DFT results

compound  space group  system  functional  remark  result
SrCa3Cu4  P3m1  (11-20) surface, 4.2 Å film  DFT (PBEsol)  doubtful  density of states N(E) averaged over approximately E<sub>F</sub> ± 0.2 eV 0.471 states/eV per atom
RbAlSbH  R3m  neutral Sb vacancy, 32-atom cell, from the pure elements  GAM  doubtful: it includes the strain energy of another functional's geometry  E<sub>form</sub> 2.98 eV
MnCo2Al  P4/mmm  neutral Al vacancy, 32-atom cell, from the pure elements  MACE-MPA-0 (machine-learned potential)  -  E<sub>form</sub> 3.48 eV
MoPd6Zn  P4/mmm  neutral Zn-on-Mo antisite, 32-atom cell, from the pure elements  hybrid DFT (HSE06)  doubtful: it includes the strain energy of another functional's geometry  E<sub>form</sub> -1.60 eV
tetragonal MgZr<sub>3</sub>Pd<sub>12</sub>  P4/mmm  V<sub>Pd</sub><sup>×</sup> (site 2 of 5), 32-atom cell, from the pure elements  MACE-MPA-0 (machine-learned potential)  -  E<sub>form</sub> 2.38 eV
Al2Te5  C2/m  sheet, 3 layers  DFT (LDA)  -  electron affinity (EA) 4.01 eV
tetragonal LaTa<sub>2</sub>Ir<sub>2</sub>  I4/mmm  La<sub>Ta</sub><sup>×</sup>, 25-atom cell  hybrid DFT (HSE06)  -  density of states N(E) averaged over approximately E<sub>F</sub> ± 0.4 eV 0.482 states/eV per atom
TiRhCu2  I4/mmm  (100) surface, 7.1 Å film  LDA (VWN)  doubtful: it includes the strain energy of another functional's geometry  specific surface energy 2.50 J m⁻²
tetragonal NiZrGeAs  P4/nmm  Al<sub>Ni</sub>, 1 in 8  BEEF-vdW  -  density of states N(E) averaged over approximately E<sub>F</sub> ± 0.4 eV 0.474 states/eV per atom
hexagonal Mg<sub>15</sub>Sb  P-6m2  V<sub>Mg</sub><sup>×</sup> (site 2 of 5), 48-atom cell, Sb-rich  mBEEF  -  E<sub>form</sub> 0.91 eV
KAuBr6  P-1  -  hybrid DFT (HSE06)  -  calculated largest energy gap near the Fermi level 2.216 eV; calculated energy separation between the highest filled and lowest empty states 2.216 eV
monoclinic YClBr<sub>2</sub>  C2/m  2D sheet, 3 layers  HISS  -  valence band maximum below the vacuum level 8.78 eV
monoclinic CaHOAt  C2/m  -  PET-MAD-S 1.6 (machine-learned potential)  without LO-TO splitting  highest Γ-point phonon frequency 3657 1/cm
cubic CoNiZn<sub>2</sub>(110)  Fm-3m  6.0 Å film  vdW-DF2  -  workfunction 4.39 eV
cubic manganese diantimonide(001)  Pa-3  12.9 Å film  BEEF-vdW  -  magnetic moment per atom 0.78 μB per atom
trigonal ordered Cs<sub>0.5</sub>Rb<sub>0.5</sub>LiMoO<sub>4</sub>  P3  -  hybrid DFT (HSE06)  doubtful  electron effective mass m* 5.50 m0
cubic ZrIrPdAl  F-43m  -  DFT (PBEsol)  -  bulk modulus K 195 GPa
HfSnS2Te2  Cm  Se substituting for Te (site 3 of 3), 1 in 12  PET-OMat-S (machine-learned potential)  -  substitutional energy -0.59 eV
tetragonal ordered Hf<sub>0.5</sub>Ti<sub>0.5</sub>NiGe<sub>2</sub>  P4mm  -  SCAN+rVV10  -  density of states N(E) averaged over approximately E<sub>F</sub> ± 0.4 eV 0.643 states/eV per atom
orthorhombic Pb<sub>5</sub>CdSe<sub>3</sub>Te<sub>3</sub>  Pmm2  V<sub>Pb</sub><sup>×</sup> (site 5 of 5), 24-atom cell, from the pure elements  hybrid DFT (HSE06)  doubtful: it includes the strain energy of another functional's geometry  E<sub>form</sub> 2.16 eV
tetragonal ordered Ba<sub>0.5</sub>Sr<sub>0.5</sub>RuO<sub>3</sub>  I-42m  Bi<sub>Ru</sub>, 1 in 6  r2SCAN-L  doubtful: it includes the strain energy of another functional's geometry  substitutional energy 0.49 eV
NiAs-type IrSn  -  Sb<sub>Ir</sub>, 16.7% Sb  hybrid DFT (HSE06)  -  density of states N(E) averaged over approximately E<sub>F</sub> ± 0.4 eV 0.371 states/eV per atom
monoclinic MgSnZn<sub>2</sub>O<sub>4</sub>  Cm  V<sub>Zn</sub><sup>×</sup> (site 1 of 2), 32-atom cell  HISS  -  calculated largest energy gap near the Fermi level 1.571 eV; calculated energy separation between the highest filled and lowest empty states 1.571 eV
Ta2InSe2S2  Imm2  (100) surface, 8.5 Å film  DFT (r2SCAN)  -  workfunction 4.14 eV
monoclinic Cu<sub>2</sub>CdSiSe<sub>3</sub>Te  Cm  -  DFT (PBEsol)  -  hole effective mass m<sub>h</sub>* harmonically averaged over directions 0.152 m0; G<sub>VRH</sub> 24.40 GPa; E<sub>VRH</sub> 65.14 GPa; Poisson's ratio (Voigt–Reuss–Hill average) 0.335; longitudinal wave velocity of the polycrystalline aggregate 4.173 km s⁻¹
orthorhombic ZrFe<sub>4</sub>SiGe  Cmmm  -  DFT (PBEsol)  -  ΔH<sub>mix</sub> relative to ZrFe<sub>4</sub>Si<sub>2</sub> (P42/mnm) and ZrFe<sub>4</sub>Ge<sub>2</sub> (P42/mnm) 1.248 meV atom⁻¹; Poisson's ratio (Voigt–Reuss–Hill average) 0.296; longitudinal wave velocity of the polycrystalline aggregate 6.595 km s⁻¹; aggregate shear-wave velocity V<sub>S</sub> 3.548 km s⁻¹; Debye temperature from elastic constants 507.0 K
monoclinic ordered CaBr<sub>1.5</sub>Cl<sub>0.5</sub>  Pm  Bi<sub>Ca</sub> (next to 5 Br and 1 Cl), 1 in 8  HSE06@PBE  -  calculated largest energy gap near the Fermi level 2.458 eV; calculated energy separation between the highest filled and lowest empty states 1.677 eV; total spin magnetic moment of the cell 1 μ_B; highest spin moment of any atom 0.315 μ_B
Nb3Br8  -  neutral Br vacancy (site 2 of 4) in a sheet, 33-atom cell  rev-vdW-DF2  -  density of states N(E) averaged over approximately E<sub>F</sub> ± 0.4 eV 0.335 states/eV per atom
TaWAu  -  (100) slab, about 8 Å thick  DFT (r2SCAN)  -  density of states N(E) averaged over approximately E<sub>F</sub> ± 0.2 eV 0.673 states/eV per atom
orthorhombic Pb<sub>6</sub>SnS<sub>7</sub>  Immm  Cu<sub>i</sub><sup>×</sup>, 28-atom cell, from the pure elements  AM05  doubtful  E<sub>form</sub> 1.14 eV
tetragonal Li<sub>2</sub>CdSiS<sub>4</sub>(100)  I-4  8.4 Å film  PET-OMAD-S+D3(BJ) (machine-learned potential)  -  specific surface energy 0.84 J m⁻²
NbW2Mo3  Cmmm  -  PET-MAD-S 1.6 (machine-learned potential)  without LO-TO splitting  highest Γ-point phonon frequency 238 1/cm